Calculated properties

1. tetragonal TaNbRu₂ (P4/mmm), ε_biax = +3% in the (100) plane, all other strains zero: PET-OMat-S (machine-learned potential) energy relative to the unstrained structure 43.64 meV atom⁻¹, mean in-plane normal stress in the tension-positive convention 13.58 GPa
2. trigonal MoWAl₂N₄ (P3m1), under uniaxial strain of +1.5% in the [0001] direction, other dimensions fixed: SevenNet-0 (machine-learned potential) energy relative to the unstrained structure 3.001 meV atom⁻¹, applied uniaxial stress (σ > 0 for tension) 5.499 GPa
3. cubic CsHgCl₃, under uniaxial strain of +1.5% in the [110] direction, other dimensions fixed: MACE-MPA-0 (machine-learned potential) energy relative to the unstrained structure 0.951 meV atom⁻¹, applied uniaxial stress (σ > 0 for tension) 0.632 GPa
4. rock-salt SrSe (Fm-3m), +2.4% uniaxial strain along [001]: SevenNet-0 (machine-learned potential) energy relative to the unstrained structure 3.866 meV atom⁻¹, applied uniaxial stress (σ > 0 for tension) 1.591 GPa
5. Cu2ClBr (P3m1), +1.6% biaxial strain in the (0001) plane, other dimensions held: PET-MAD-S 1.6 (machine-learned potential) energy relative to the unstrained structure 3.805 meV atom⁻¹, mean in-plane normal stress in the tension-positive convention 1.759 GPa
6. willemite-II trisilicon tetranitride (I4̄3d), biaxially strained by -1.5% in the (001) plane: GFN1-xTB (tight binding) energy relative to the unstrained structure 4.404 meV atom⁻¹, mean in-plane normal stress in the tension-positive convention -4.522 GPa
7. ReRu9 (P-6m2), +1% biaxial strain in the (0001) plane: MACE-MPA-0 (machine-learned potential) energy relative to the unstrained structure 6.189 meV atom⁻¹, mean in-plane normal stress in the tension-positive convention 6.921 GPa
8. rhombohedral InAlPAs (R3m), biaxially strained by +1% in the (101̄0) plane: GFN1-xTB (tight binding) energy relative to the unstrained structure 1.320 meV atom⁻¹, mean in-plane normal stress in the tension-positive convention 0.881 GPa
9. Al2NP (R3m), -0.75% biaxial strain in the (0001) plane: PET-MAD-S 1.6 (machine-learned potential) energy relative to the unstrained structure 1.220 meV atom⁻¹, mean in-plane normal stress in the tension-positive convention -1.771 GPa
10. indium mononitride, under uniaxial strain of +1.5% in the [0001] direction: DFT (PBE) energy relative to the unstrained structure 1.823 meV atom⁻¹, applied uniaxial stress (σ > 0 for tension) 2.587 GPa
11. TiTa2IrCo8 (Cm), -1% biaxial strain in the (001) plane: PET-OMat-S (machine-learned potential) energy relative to the unstrained structure 3.814 meV atom⁻¹, mean in-plane normal stress in the tension-positive convention -5.189 GPa
12. LaBiAl2O6 (I-42m), -1.5% uniaxial strain along [001]: r2SCAN meta-GGA energy relative to the unstrained structure 2.056 meV atom⁻¹, applied uniaxial stress (σ > 0 for tension) -3.952 GPa
13. trigonal InAl₂As₃ (P3m1), biaxially strained by -2% in the (0001) plane: GFN1-xTB (tight binding) energy relative to the unstrained structure 6.033 meV atom⁻¹, mean in-plane normal stress in the tension-positive convention -2.115 GPa
14. ZrTiSe4, sheet, -1% biaxial strain in its plane: PET-OMAD-S (machine-learned potential) energy relative to the unstrained structure 1.614 meV atom⁻¹, mean normal membrane stress (tension positive) -0.706 N/m
15. pyrochlore bismuth tin oxide (Fd3̄m), under uniaxial strain of +1% in the [001] direction: MACE-MPA-0 (machine-learned potential) energy relative to the unstrained structure 0.863 meV atom⁻¹, applied uniaxial stress (σ > 0 for tension) 1.983 GPa
16. alpha-cristobalite GeO2 (P41212), +1.6% biaxial strain in the (110) plane, other dimensions held: MACE-MPA-0 (machine-learned potential) energy relative to the unstrained structure 1.133 meV atom⁻¹, mean in-plane normal stress in the tension-positive convention 0.710 GPa